When [Pt(C3H4N2)2(H2O)2]2+ (solvent: water) (square planar, singlet, ligand bound by 2 ring N, protonated at ring N ×2; ligand, in any protonation state: pyrazole) is calculated with ωB97M-V/SMD//B3LYP-D4 with no outer waters, the HOMO eigenvalue is -9.668 eV, the E(LUMO) (may correspond to a diffuse state) is 0.388 eV, the implicit solvation energy is -788.4 kJ mol⁻¹ and the molecular dipole moment referenced to the center of mass is 7.30 D.

We ran ωB97M-V/SMD//B3LYP-D4 with no outer waters on [Cd(C2H7NO)2(H2O)2]2+ (solvent: water) (distorted octahedral, singlet, ligand bound by 2 alcohol OH and 2 amine N, protonated at coordinated alcohol O ×2; ligand, in any protonation state: ethanolamine) and found that its HOMO eigenvalue is -10.334 eV, its E(LUMO) (may correspond to a diffuse state) is 0.519 eV, its implicit solvation energy is -794.8 kJ mol⁻¹ and its molecular dipole moment referenced to the center of mass is 3.41 D.